First-principles data

| Crystal | Symmetry | Case | Functional | Density of states N(E) averaged over approximately EF ± 0.4 eV [states/eV per atom] |
|---|---|---|---|---|
| C6Ta3WZr2 | P-3m1 | neutral Zr vacancy (V_Zr), 36-atom supercell | r2SCAN meta-GGA | 0.237 |
| Hf4MgSe8 | R-3m | substitutional W on the Hf site (W_Hf) (site 1 of 2), 1 out of 8 | WC | 0.364 |